formula & symmetry & case & method & remark & result \\
\hline
the gas-phase dissociative electron attachment e⁻ + CF3CH2OH → CF2CH2OH + F⁻ & - & parent molecule: 2,2,2-trifluoroethanol & B2GP-PLYP-D3(BJ)//ωB97X-D3(BJ) & not checked against measurements & thermochemical onset at 0 K 1.96 eV \\
SiO$_{2}$ on InGaZnO$_{4}$ (both amorphous) & - & Si atom (bonded to 4 O at 1.61 to 1.63 Å; 5.5 Å into the amorphous SiO2 from the interface) in a stack & HSE06 ΔSCF & atoms' shifts narrowly missed their lab check; one small model of the interface; the frozen core made Si's shifts 12% too large in test molecules & Si 2p BE shift (reference: mean peak position inside the amorphous SiO$_{2}$ film) 0.02 eV \\
adsorbed MoBr$_{4}$ on Si-terminated tetragonal MoSi$_{2}$(112) & - & - & optB88-vdW//rev-vdW-DF2 & the same calculation in rev-vdW-DF2 missed its lab check & surface binding energy of the adsorbate, E$_{b}$ (negative if bound) -2.96 eV; E$_{form}$ (ref. Mo(s), HBr(g), H$_{2}$(g)) -4.13 eV \\
Si occupying Mo sites at the coincidence-lattice interface of tetragonal MoSi$_{2}$(110) against N-terminated TiN(111) & - & substituting on the most open Mo site, one antisite atom per 0.71 nm², matched at 4:9 surface cells, rotated by 0.1°, TiN strained by 0.9% and 0.6% & r²SCAN & not checked against measurements; an idealized interface, with no sites tried inside the TiN; the antisite atom relaxes over 1 Å off that site & ΔE$_{seg}$ from a substitutional site in bulk MoSi$_{2}$ (negative = attractive) -2.70 eV \\
bare Cu(111) & - & reaction Ru(EtCp)2 → C14H17Ru* + H* (by C-H scission; Ru(EtCp)2 = bis(ethylcyclopentadienyl)ruthenium) at a full inhibitor layer of 3-hexyne (bound by hexyne → C6H9* + ½ H2; 2.7 per nm²), less one molecule per cell,, 1.48 nm² cell, gas at 10 Pa & transition-state theory on r2SCAN+rVV10 & not checked against measurements; the inhibitors move aside, over an unknown barrier; with estimated vibrations & Arrhenius activation energy E$_{a}$ with the adsorbed state as initial state, T = 250 °C 1.44 eV; lg(A/s⁻¹) for the forward reaction of the adsorbed reactant, T = 250 °C 13.9; log10 k$_{fwd}$ (k$_{fwd}$ in s⁻¹, adsorbed reactant) at 250 °C 0.0; log10 of the backward rate constant (s⁻¹) at 250 °C 3.1; log10 of the reactive sticking probability at 250 °C -9.3 \\
(001)Si/Si$_{4}$O$_{5}$N$_{2}$ structure & - & O atom (bonded to 2 Si at 1.67 to 1.70 Å with an angle of 151°; 1.4 Å from the defect's centre; 0.1 Å into the Si from the interface) at a Si vacancy (charge 0; 0.6 Å into the Si from the interface) in a stack & HSE06 ΔSCF & atoms' shifts narrowly missed their lab check; one small model of the interface; atoms move off their sites; includes this model's interface dipole & core-level shift (CLS) of O 1s from its mean binding energy inside the pristine (defect-free) amorphous Si$_{4}$O$_{5}$N$_{2}$ -0.77 eV \\
amorphous multicomponent oxide with In, Ga and Zn cations in a mole ratio of 2:1:1 & - & 19 non-hydroxyl O atoms (those within 4 Å of the defect) at an O vacancy holding two H (charge +2; as one H on metal and a hydroxyl; the missing O was bonded to 3 In and 1 Zn; nearest metals Zn at 1.8 Å, In at 2.1 Å, In at 2.4 Å, In at 2.4 Å and Ga at 3.8 Å) & r²SCAN & not checked against measurements; a learned potential made the glass; without the cell's charged background, about 0.2 eV higher per unit of positive charge & site-averaged initial-state O 1s CLBE shift relative to the same sites without the defect 0.27 eV \\
OH-terminated amorphous SiO$_{2}$ (4.1 OH nm⁻²) & - & reaction [C2H3O2]* + Hf(OiPr)4 → OiPr* + [C2H3O2]Hf(OiPr)3 (Hf(OiPr)4 = tetraisopropoxohafnium) at a full inhibitor layer of acetic acid (bound by AcOH + OH* → C2H3O2* + H2O; 3.4 per nm²), less one molecule per cell,, 1.45 nm² periodic slab model & optB88-vdW//r2SCAN+rVV10 & not checked against measurements; an unconfirmed saddle; one patch of a glass that a learned potential made; the slab has a lower form & E$_{TS}$ relative to the separated reactants -1.20 eV; activation barrier from the adsorbed state 0.79 eV \\
coherently strained Fe on Ru(0001) & - & 3-monolayer film & r2SCAN+rVV10 & - & work function Φ 4.60 eV; shortest distance between the first layer and substrate Ru atoms 2.59 Å; q$_{Bader}$ per atom (first layer) 0.18 e; layer-resolved Hirshfeld spin moment per atom of the top layer, absolute value 3.05 μB; d-band center of the topmost atomic layer (E$_{F}$ = 0) -1.31 eV \\
HfO$_{2}$ (Pca2₁) doped with Si at 6.25% of the cation sublattice & - & biaxially strained (-3%) (001) film, one Hf$_{30}$Si$_{2}$O$_{64}$ special quasi-random supercell, monodomain state, direction 1 the long axis and direction 3 the polar axis, with P measured from fluorite & r2SCAN+rVV10 & not checked against measurements & stiffness tensor element c$_{44}$ 99 GPa; stiffness tensor element c$_{55}$ 107 GPa; stiffness tensor element c$_{66}$ 150 GPa \\
suspended 8-cation-layer-thick TiO$_{2}$ membrane cut parallel to the (100) plane of anatase (I41/amd) & - & 2 by 1 cell, each surface having taken up 10 H$_{2}$O for every 72 Å² & r2SCAN+rVV10 & not checked against measurements; some molecules are loosely bound and turn easily; sensitive to the arrangement of H; the k-mesh can miss a band edge & electron affinity (EA) based on the bulk conduction band edge, averaged over the top and bottom surfaces 3.83 eV \\
amorphous-phase InGaZnO$_{4}$ & - & Ga atom (bonded to 4 O; 3.57 Å from the defect) at interstitial H (charge +1; as a hydroxyl; nearest metals Ga at 2.4 Å, Ga at 2.6 Å, In at 2.7 Å, In at 2.8 Å and In at 2.8 Å) & HSE06 on r2SCAN geometries & such values missed their lab check; a learned potential made the glass & C_Q(⁷¹Ga) -15.7 MHz \\
Al on Ti's site in a stack of amorphous HfO2 and amorphous SiO2 between TiN(001) electrodes with 1.7 more O per nm² & - & in the electrode's outer plane at interface 1 (with the amorphous HfO2), at a site bonded to 5 N + 1 O, 8.6×10¹³ per cm² & r²SCAN & one site in one model & d(Al–O), shortest bond of the Al atom 1.86 Å; Bader partial charge of Al 2.55 e \\
reaction SiHFBr$_{2}$(g) → SiFBr$_{2}$(g) + H(g) & - & - & CCSD(T)//ωB97X-D3(BJ) & not checked against measurements & 0 K bond dissociation energy 3.93 eV \\
gas-phase ion-pair formation e⁻ + SnMe(NH2) → Sn(NH2)⁺ + CH3⁻ + e⁻ & - & - & CCSD(T)//ωB97X-D3(BJ) & not checked against measurements & thermochemical onset at 0 K 9.02 eV \\
amorphous In-Ga oxide (In:Ga = 1:5) & - & O atom (bonded to 3 Ga; 3.55 Å from the defect) at interstitial H (charge +1; as a hydroxyl; nearest metals Ga at 2.4 Å, Ga at 2.5 Å, In at 2.7 Å, Ga at 2.8 Å and Ga at 3.0 Å) & HSE06 on r2SCAN geometries & such values missed their lab check; a learned potential made the glass & ¹⁷O quadrupolar coupling constant C_Q 5.06 MHz \\
gas-phase reaction TiEtCl3 → TiCl3 + Et & - & - & CCSD(T)//PBE0-D3(BJ) & - & enthalpy of bond dissociation at 298 K 219.4 kJ/mol \\
polar orthorhombic (Pca21) HfO2 with Ca on 3.12% of the cation sites and compensating vacancies on 1.56% of the O sites & - & (001) film at +1% biaxial strain, one quasi-random Hf31CaO63 cell, uniform polarization reversal with the polar and spacer layers swapping roles & r2SCAN+rVV10 & - & cell volume per cation at the saddle point 34.13 Å³; calculated bandgap energy (at the transition state) 4.03 eV \\
gaseous MgMe(OH) & - & name: hydroxo(methyl)magnesium & binary-encounter-Bethe (BEB) theory on Hartree-Fock orbitals with an ωB97M-V threshold & not checked against measurements & total ionisation cross section σ$_{ion}$ for 70 eV electrons 7.64 Å²; total ionisation cross section σ$_{ion}$ for 100 eV electrons 7.37 Å²; total ionisation cross section σ$_{ion}$ for 200 eV electrons 5.80 Å²; total ionisation cross section σ$_{ion}$ for 500 eV electrons 3.39 Å²; total ionisation cross section σ$_{ion}$ for 1000 eV electrons 2.05 Å² \\
Co(0001) with a terrace Cl coverage of 1.2 nm⁻² & - & etch step *CoCl + *Cl → CoCl2(g) (the Co is an adatom, and takes Cl from the terrace), in-plane supercell area: 0.84 nm2 & r2SCAN+rVV10 & - & Co-Cl separation at the saddle point (bond formed in the reaction) 2.76 Å; Co–Cl distance at the saddle point, shorter of two bonds broken by the reaction 2.47 Å; Co–Cl distance at the saddle point, longer of two bonds broken by the reaction 2.47 Å; lower-bound estimate of the imaginary harmonic frequency at the transition state 58 cm-1 \\
one V atom on unsupported monolayer h-BN with a hole formed by removing one N and its three neighbours, its 6 rim atoms replaced with O & - & - & r2SCAN+rVV10 & this method missed its lab check & binding energy at the most stable site, relative to the free atom (positive = bound) 0.80 eV; relative energy of the permeation transition state (reference: isolated atom) -0.64 eV; lowest-energy-site energy with respect to bulk vanadium 4.12 eV; formation energy of the pass-through transition state, referenced to bulk V 4.27 eV; energy relative to an adatom on the pristine sheet at its deepest site -0.13 eV; E$_{TS}$ for penetration vs. adatom on the pristine sheet 0.02 eV \\
isolated neutral Zr–Ru diatomic system & - & lowest electronic state found, head-on collision, vs. center-of-mass energy & scalar-relativistic CCSD(T) & not checked against measurements; less sure, as one determinant describes the pair poorly & distance of closest approach r$_{0}$ at E = 1 eV 1.584 Å; distance of closest approach r$_{0}$ at E = 3 eV 1.548 Å; distance of closest approach r$_{0}$ at E = 10 eV 1.458 Å; distance of closest approach r$_{0}$ at E = 30 eV 1.316 Å; distance of closest approach r$_{0}$ at E = 100 eV 1.109 Å; distance of closest approach r$_{0}$ at E = 3000 eV 0.4753 Å \\
diamond-cubic Ge & Fd-3m & interstitial O next to interstitial O, at the measured lattice, charge 0, Cs symmetry, local vibrational mode: the highest of 4, shared by the defect's O and O & HSE & - & ω$_{harm}$ (64-site cell, 1 k-point) 818 cm-1 \\
clean C54-TiSi$_{2}$(001) slab & - & surface Ti atom (bonded to 8 Si, and to Cl of the adsorbate; level with the adsorbate-free surface's top heavy atom; one of 2 alike) beside intact adsorbed SiCl4, adsorbed at a surface density of 0.64 × 10¹⁴ per cm² & RPBE ΔSCF on r2SCAN+rVV10 geometries & its lab check passed, but had no case like this; the thin slab distorts; the surface is metastable, as it has a lower form; at best metastable, as a reacted form is lower & ΔBE(Ti 2p3/2) vs. the substrate peak 0.42 eV \\
Zr(NMe2)4 adsorbed on hydroxylated α-Al2O3(0001), with 15.3 bridging OH per nm² & - & molecularly adsorbed at 0.73 per nm² & HSE06-D3//r2SCAN+rVV10 & not checked against measurements & adsorption energy, negative when adsorption is favourable -1.63 eV \\
gas-phase reaction Ni(CO)3(SMe2) → Ni(CO)3 + Me2S & - & - & PBE0-D3(BJ) & - & Ni-S bond distance to the departing ligand in the reactant complex 2.280 Å; total WMBO to the leaving ligand 0.20; relaxed force constant of the cleaved bond, before cleavage 87 N/m; Bader charge of the leaving ligand in the reactant 0.14 e; electronic bond dissociation energy without fragment relaxation 115 kJ/mol \\
first transition state in the aqueous cleavage of the Si-O bond of Si(OH)2F-OSi(OH)3 (a cluster model of SiO2) by HF with acetic acid & - & 3 further explicit waters, etchant at 1 mol/L, its parts already together, associative path; at this point: Si-F forms & B3LYP-D4/C-PCM & - & Si–O_LG distance (LG: leaving group) 1.635 Å; magnitude of the imaginary frequency ν‡ 184 cm-1; incipient Si–F bond length 2.216 Å; attack angle relative to the bond to the leaving group 85 deg \\
gas-phase reaction GaMe2(Me-amd) → GaMe2 + Me-amd & - & Me-amd: N,N'-dimethylacetamidinato & a collision-limit estimate on ωB97M(2)//PBE0-D3(BJ) & not checked against measurements & log10 of the upper limit to the high-pressure-limit rate constant (s⁻¹) at 200 °C -26.2; log10 of the upper limit to the high-pressure-limit rate constant (s⁻¹) at 300 °C -18.1; log10 of the upper limit to the high-pressure-limit rate constant (s⁻¹) at 400 °C -12.5 \\
Sr3Ge2N2 & P21/m & r2SCAN structure, axes b < a < c & PBEsol + Boltzmann transport with a constant mean free path & the same calculation in r2SCAN missed its lab check; so anisotropic that a polycrystal's value can lie far from the mean; numerically unsure, as it hardly conducts in one direction & single-band carrier concentration at 295 K from the absolute value of the mean R$_{H}$ 3.41 ×10²² cm⁻³ \\
isolated neutral N–Ta diatomic system & - & zero of energy at infinitely separated atoms, lowest electronic state obtained & scalar-relativistic ωB97M-V & not checked against measurements & pair potential V(r) at r = 0.2 Å 8083.2 eV; pair potential V(r) at r = 0.25 Å 4926.0 eV; pair potential V(r) at r = 0.3 Å 3204.7 eV; pair potential V(r) at r = 0.35 Å 2152.1 eV; pair potential V(r) at r = 0.4 Å 1482.1 eV; pair potential V(r) at r = 0.45 Å 1049.5 eV \\
single Au atom on freestanding monolayer 1H-WS$_{2}$ with one W and its six coordinating S atoms removed & - & initial adsorption site, periodic layer of 74 atoms per supercell & HSE06+rVV10 on r2SCAN+rVV10 geometries & - & ε$_{HOMO}$ relative to E$_{vac}$ on the atom's side -5.89 eV; lowest unoccupied eigenvalue aligned to the electrostatic vacuum potential on the atom's side -5.45 eV \\
the aqueous oxidation of the In-P bond of In(OH)2(H2O)-PH2 (a cluster model of InP) by H2O2 & - & 3 further explicit waters, etchant at 1 mol/L, multistep oxidation & ωB97M-V/SMD//B3LYP-D4 & this method missed its lab check; the change with temperature is unreliable; probably too high, as this functional overestimates saddles with a long O-O bond; the metal has fewer neighbors than in many solids, so may react far more easily than its film; the metal may hold too few waters; ωB97M-V's barriers on metals are below measured ones & overall free-energy barrier ΔG‡ (80 °C, largest climb from the reactants or any earlier minimum) 125.8 kJ/mol; log10 of the Eyring rate constant per bond (s⁻¹) at 80 °C and 1 M etchant -5.7 \\